Simulation summary

Crystal  Symmetry  Case  Method  Result
rhombohedral PtAu<sub>2</sub>AgIn<sub>2</sub>  R3m  at 3 GPa  r2SCAN+SOC  average DOS within approximately ±0.2 eV of the Fermi level 0.369 states/eV per atom
rhombohedral Al<sub>5</sub>N<sub>2</sub>PAs<sub>2</sub>  R3m  R3m order with 20% unlike pairs  r2SCAN meta-GGA  average DOS within approximately ±0.4 eV of the Fermi level 0.043 states/eV per atom
rhombohedral Ba<sub>2</sub>SBr<sub>2</sub>  R-3m  -  HSE06 hybrid DFT  calculated electronic band gap 4.28 eV
hexagonal Ba<sub>2</sub>SrI<sub>6</sub>  P-62m  -  HSE06 hybrid DFT  calculated electronic band gap 3.81 eV